First-principles data

HSE06@PBE predicts that HfZnSb2 (R3m) has a computed band gap of 0.78 eV.